Computed values

At the DFT (LDA) level, InAlN2 (space group R-3m) (+2.25% shear strain between [1-100] and [0001]) (remark: doubtful) shows a hole mass (harmonic mean over directions) of 0.661 m_e.

At the PW91 level, antifluorite dilithium selenide (at 6 GPa) shows a hole mass (harmonic mean over directions) of 0.545 m_e.

At the r2SCAN+D3(BJ) level, ordered Mg0.5Zn0.5Se (space group #160) shows a hole mass (harmonic mean over directions) of 0.380 m_e.

According to DFT (PBE), GaBAsSb (space group #160) has a hole mass (harmonic mean over directions) of 0.133 m_e.

At the GFN1-xTB (tight binding) level, zinc-blende BP (space group F-43m) shows a hole mass (harmonic mean over directions) of 0.239 m_e.

In the lab, CsBr (CsCl type, Pm-3m) at ambient pressure shows a shear modulus of 8.9 GPa (single crystal, 286 K, Hill average of single-crystal constants, ultrasonic pulse), a C11 of 30.63 GPa (single crystal, 298 K) and a C12 of 8.4 GPa (single crystal, 298 K). In the lab, CsBr (Pm-3m) at ambient pressure shows a Young's modulus of 22.3 GPa (polycrystal, 300 K, Hill average computed from single-crystal elastic constants). At the DFT (PBEsol) level, B2 caesium bromide (at 4 GPa) shows a hole mass (harmonic mean over directions) of 0.791 m_e, a shear modulus (Hill average) of 17.62 GPa, a Young's modulus (Hill average) of 45.27 GPa, an elastic constant C11 of 51.68 GPa and an elastic constant C12 of 26.62 GPa.

According to DFT (PBEsol), NaCl-type barium sulphide (+1% biaxial strain in the (001) plane, other dimensions held) has a hole mass (harmonic mean over directions) of 0.555 m_e, an energy relative to the unstrained cell of 2.141 meV/atom and a mean in-plane stress, positive in tension of 1.139 GPa.

Experiment gives unstrained InP (F-43m) a hole mass of 0.56 m_e (300 K). At the TPSS level, zinc-blende InP (space group F-43m) (+2.4% uniaxial strain along [110]) shows a hole mass (harmonic mean over directions) of 0.108 m_e.